Crystal & Symmetry & System & Theory & Remark & Result \\
\hline
HfO2:Se in the polar Pca21 orthorhombic phase, 1.56% anion-site substitution & - & stress-free, Hf32O63Se cell & DFT-LDA & not checked against measurements & average high-frequency dielectric constant ε∞ 5.31 \\
second intermediate in the aqueous cleavage of the Si-O bond of Si(OSiH3)(OH)2-OH (a cluster model of SiO2) by HF with HCl & - & 3 further explicit waters, etchant at 1 mol/L, its parts already together, associative path; at this point: adduct & B3LYP-D4/C-PCM & - & Si(central)–O(leaving) bond length 1.864 Å; Si-F bond length (entering group) 1.705 Å; angle θ between the newly formed bond and the bond to the leaving group (LG) 179 ° \\
cubic Y2O3 & Ia-3 & Al at the Y position, charge +1, spin 1/2, on the Y site with 6 O at a mean 2.28 Å, about C1 symmetry & HSE06 hybrid DFT & - & summed spin population Σρ(Al) -0.01 electrons; summed spin population Σρ(O) 1.03 electrons; summed spin population Σρ(Y) -0.03 electrons \\
F-covered GaN(0001) having three F atoms for each four uppermost Ga & - & ligand transfer F* + Hacac → acac* + HF, which hands acac to a top Ga atom (originally bonded to 3 N and 3 F), 1.40 nm² cell & ωB97M-V//r²SCAN+rVV10 & r2SCAN+rVV10 missed its lab check on barriers; a higher saddle may lie on the way; other bonds change too; the barrier may be largely the molecule's release from another site; the polar slab has an unscreened field & barrier height measured from the adsorbed state 0.39 eV; TS energy relative to separated reactants -2.61 eV; reverse activation energy from the adsorbed products 0.38 eV \\
amorphous Ga-Zn mixed oxide with a molar Ga-to-Zn ratio of 5:1 & - & Ga atom (bonded to 4 O at 1.80 to 1.89 Å) (the 2nd highest in coupling of 3 such), defect-free, quenched sample 5 & LAK on r²SCAN geometries & such values missed their lab check; a learned potential made the glass; the sign means little, as η is near 1 & NQCC C_Q for Ga-71 -17.5 MHz \\
scandium-doped HfO2, antipolar orthorhombic phase (Pbca), 12.5% of cation sites doped, 3.12% of oxygen sites vacant as compensation & - & clamped to the polar phase's (111) plane at 0% biaxial strain, in its own lowest orientation, one quasi-random Hf28Sc4O62 cell & r²SCAN+rVV10 & - & cell volume normalized per cation site 33.04 Å³; average in-plane stress (positive = tensile, negative = compressive) 0.7 GPa \\
Ge(111), with one H on each top Ge atom, after adsorbing 4.8 H per nm² & - & reaction 1/2 H2(g) → H(surface), 1.25 nm² cell & RPBE//r²SCAN+rVV10 & r2SCAN+rVV10 missed its lab check on metals; a rebuilt layer, which a real surface needn't reach & mean differential reaction energy over the range from zero to this coverage 0.28 eV; mean energy of reaction for raising the coverage from 3.2 per nm² to this value 0.18 eV \\
aqueous cleavage of the Si-Si bond of Si(OH)3-SiH2CH3 (a cluster model of carbon-doped silicon) by HF2⁻ & - & 3 further explicit waters, etchant at 1 mol/L, associative path & r²SCAN-D4/SMD//B3LYP-D4 & this method missed its lab check & ΔG(separated reactants → reactant complex) at 25 °C 2.8 kJ mol⁻¹; free energy of TS1 (Si–F formation with H transfer) relative to the isolated reactants at 25 °C 48.3 kJ mol⁻¹; ΔG(INT) vs. separated reactants (adduct, 25 °C) 22.5 kJ mol⁻¹; Gibbs free energy of TS2 (Si–Si cleavage and H transfer) relative to the separated reactants at 25 °C 81.9 kJ mol⁻¹; Gibbs free energy of the product complex relative to the separated reactants at 25 °C -112.4 kJ mol⁻¹ \\